Calculated properties

compound & system & theory & d(Y–O) for the bond to the leaving group [Å] & Y–F bond distance (new bond) [Å] & angle θ between the newly formed bond and the bond to the leaving group (LG) [deg] \\
\hline
the intermediate in the aqueous cleavage of the Y-O bond of Y(OH)2(H2O)-OSi(OH)3 (a cluster model of a silicate of Y) by HF & 3 further explicit waters, etchant at 1 mol/L, a path on which the metal first binds the new group; at this point: with the bond whole and a new group other than water on the metal & B3LYP-D4/C-PCM & 2.182 & 2.119 & 103 \\